| Compound | Symmetry | Case | Method | Remark | Result |
|---|---|---|---|---|---|
| HfFeIr2Co2AlGa | No. 6 | 2/2 superlattice | MACE-MPA-0 (machine-learned potential) | - | bulk modulus B0 210 GPa |
| Sc4AuCu2Cd | No. 166 | - | HSE12s | - | atomic volume 19.3 A^3/atom |
| cubic barium zirconium oxide | No. 221 | - | LDA | doubtful | directionally averaged hole effective mass (harmonic mean) 1.179 mₑ |
| TiAlB4 | No. 191 | 2/2 superlattice | r2SCAN+rVV10 | - | density of electronic states g(E) within roughly 0.4 eV on either side of the Fermi level 0.188 states/eV per atom |